Computed values

Crystal; Method; Minimum atom–atom distance between film and substrate [Å]; Interface dipole [eV]
cubic Nb3Ge(111)/trigonal Ho2O2Se(0001) junction; r2SCAN+rVV10; 2.09; 0.73